First-principles data

| Formula | Case | Functional | Remark | Harmonic free energy of adsorption at 10 Pa (200 °C) [eV] | Harmonic free energy of adsorption at 10 Pa (300 °C) [eV] | Harmonic free energy of adsorption at 10 Pa (400 °C) [eV] |
|---|---|---|---|---|---|---|
| SiCl2I2 adsorbed on Si/Ti-terminated C54-TiSi2(131) (axes a < b < c) | - | r²SCAN+rVV10//rev-vdW-DF2 | the same calculation in rev-vdW-DF2 missed its lab check on binding energies; an adsorbate has partly split; some starts fell apart, so it may be short-lived | -1.22 | -0.96 | -0.71 |
| HfI₃/HfSi(210) (Si termination, lattice parameters b < c < a) | - | rev-vdW-DF2 | this method missed its lab check on binding energies | -3.01 | -2.73 | -2.44 |
| ScCp2Cl adsorbed on Al/Sc-terminated Al3Sc(111) | - | r²SCAN+rVV10//rev-vdW-DF2 | the same calculation in rev-vdW-DF2 missed its lab check on binding energies | -0.04 | 0.23 | 0.50 |
| adsorbed SiCl₂ on the Si-terminated (011) surface of MnP-type RhSi (axis convention b < a < c) | - | optB88-vdW//rev-vdW-DF2 | the same calculation in rev-vdW-DF2 missed its lab check on binding energies | -1.34 | -1.08 | -0.83 |
| O₃ on Pt(111) | - | r²SCAN+rVV10//rev-vdW-DF2 | the same calculation in rev-vdW-DF2 missed its lab check on binding energies | -1.04 | -0.80 | -0.55 |
| Co(EtCp)2 adsorbed on Co(0001) | - | r²SCAN+rVV10//rev-vdW-DF2 | the same calculation in rev-vdW-DF2 missed its lab check on binding energies | -0.33 | -0.02 | 0.29 |
| vtms adsorbed on Al-terminated θ-CuAl2(001) | vtms: vinyltrimethylsilane, SiC5H12 | rev-vdW-DF2 | this method missed its lab check on binding energies | -0.10 | 0.18 | 0.47 |
| CH₃NH₂ adsorbed on the Si-terminated (101̄1) surface of hexagonal MoSi₂ | - | rev-vdW-DF2 | this method missed its lab check on binding energies | 0.02 | 0.27 | 0.52 |
| AlH2Cl adsorbed on Al-terminated Al3Ti(110) | - | optB88-vdW//rev-vdW-DF2 | the same calculation in rev-vdW-DF2 missed its lab check on binding energies | -0.55 | -0.29 | -0.03 |
| Rh(cod)Cp adsorbed on Rh(111) | cod: 1,5-cyclooctadiene | optB88-vdW//rev-vdW-DF2 | the same calculation in rev-vdW-DF2 missed its lab check on binding energies | -0.15 | 0.13 | 0.40 |
| SiH₃OCH(CH₂N(CH₃)₂)(CH₃) adsorbed on the mixed Ni/Si-terminated NiSi(111) surface | - | rev-vdW-DF2 | this method missed its lab check on binding energies; some starts fell apart, so it may be short-lived | 0.27 | 0.55 | 0.83 |
| HCN adsorbed on Al-terminated Al3Ta(110) | - | r²SCAN+rVV10//rev-vdW-DF2 | the same calculation in rev-vdW-DF2 missed its lab check on binding energies | -0.13 | 0.13 | 0.39 |
| SiH3N(CH3)2 adsorbed on Si-terminated NbSi2(10-12) | - | rev-vdW-DF2 | this method missed its lab check on binding energies; some starts fell apart, so it may be short-lived | -0.25 | 0.05 | 0.35 |
| TiI₄* on Si/Ti-terminated Ti₅Si₃(0001) | - | RPBE//rev-vdW-DF2 | the same calculation in rev-vdW-DF2 missed its lab check on binding energies; its magnetic state may differ from rev-vdW-DF2's; the program warned about an electronic state; some starts fell apart, so it may be short-lived | -0.25 | 0.02 | 0.30 |
| SiH₃N(CH₃)₂* on the Ni-terminated δ-Ni₂Si(100) surface (axes b < a < c) | - | RPBE//rev-vdW-DF2 | the same calculation in rev-vdW-DF2 missed its lab check on binding energies; some starts fell apart, so it may be short-lived | 0.30 | 0.60 | 0.90 |
| HCHO on Si-terminated tetragonal WSi₂(112) | - | r²SCAN+rVV10//rev-vdW-DF2 | the same calculation in rev-vdW-DF2 missed its lab check on binding energies | -0.76 | -0.50 | -0.24 |